First-principles data

With r²SCAN+rVV10, we obtain for an osmium film strained to the in-plane lattice constant of monolayer WS₂ a biaxial misfit strain (positive if stretched) (against its own hcp (0001)) of 16.1 %.